First-principles data

InGaZnO<sub>4</sub> (amorphous, low density, 5.53 g/cm³), O atom (bonded to 2 Ga and 1 Zn; 3.64 Å from the defect) at an O vacancy (charge +2; the missing O was bonded to 1 Ga and 3 Zn; nearest metals Ga at 2.3 Å, Zn at 2.6 Å, Zn at 3.1 Å, Zn at 3.5 Å and Ga at 3.6 Å)
functional: DFT (r2SCAN)
remark: such values missed their lab check; a learned potential made the glass
C_Q(¹⁷O): 5.06 MHz
asymmetry parameter of the nuclear quadrupole interaction: 0.37